First-principles data

Compound	Case	Functional	Remark	Result
interstitial fluorine in amorphous indium zinc oxide (In:Zn = 1:1)	site occupied as fluoride at defect charge -1, F bound 2.15 Å from In and 2.22 Å from Zn, electron chemical potential at the CBM, ½F$_2$ reference state	DD-PBE0	a learned potential made the glass; not checked against measurements; one site in one model	charged-state formation energy (q = -1) -3.13 eV
H2S adsorbed on fluorinated bixbyite In2O3(111), with 3.4 bridging F per nm²	coverage 0.56 per nm², reacted: split into SH (on In) and H (on O), 1 S-H bond opened	r2SCAN+rVV10	not checked against measurements; other products may be lower	energy change on reactive adsorption of the gas-phase molecule (negative if exothermic) -1.08 eV